Calculated properties

barium strontium uranium oxide (Ba₂SrUO₆) (Fm3̄m) / HSE06 / computed direct band gap: 4.23 eV / computed band gap in the presence of spin-orbit coupling: 3.87 eV / computed direct band gap with SOC: 3.89 eV
rubidium lithium iron arsenide (Rb₂LiFeAs₂) (Ibam) / HSE06 / computed direct band gap: 1.56 eV
C₁₄H₁₂BrF₃O₂ (P2₁) / HSE06 / computed direct band gap: 5.04 eV / computed band gap in the presence of spin-orbit coupling: 5.02 eV
intermetallic Nb₄Ni₅Sn₅ (I4̄) / r2SCAN / computed direct band gap: 0.90 eV / computed band gap in the presence of spin-orbit coupling: 0.67 eV
C₁₄H₁₀MnN₆O₄ (Cc) / HSE06 / computed direct band gap: 3.61 eV
manganese scandium hafnium sulfide (MnSc₂HfS₆) (R3) / r2SCAN / computed direct band gap: 1.69 eV / computed band gap in the presence of spin-orbit coupling: 1.61 eV
Fr3IF2 (Immm) / HSE06 / computed direct band gap: 4.74 eV / computed band gap in the presence of spin-orbit coupling: 4.36 eV / computed direct band gap with SOC: 4.36 eV
scandium tin molybdenum oxide (ScSnMoO₆) (P4₂nm) / HSE06 / computed direct band gap: 2.35 eV